Formula	Symmetry	Functional	Volume [Å^3/atom]
Cu2HgSnTe4	I-42m	r²SCAN+rVV10	29.8
La$_{2}$ZrO$_{5}$	Pnma	DFT-HSE06	16.4
Sc$_{5}$PS$_{4}$	Immm	DFT-r2SCAN	17.9
Fe$_{4}$CoAl$_{5}$	P4/mmm	DFT-r2SCAN	12.5